compound & system & theory & remark & E$_{CBM}$ - E(+1/-1) [eV] \\
\hline
Cl_O in low-density a-InGaZnO$_{4}$ (5.53 g/cm³) & in place of an O atom that was bonded to four In atoms at 2.14, 2.18, 2.25 and 2.26 Å & HSE06 & a learned potential made the glass; not checked against measurements; one site in one model; the ion has left its site, so it's more like an interstitial near a neutral vacancy; in a larger cell the conduction band may take its electrons & -0.39 \\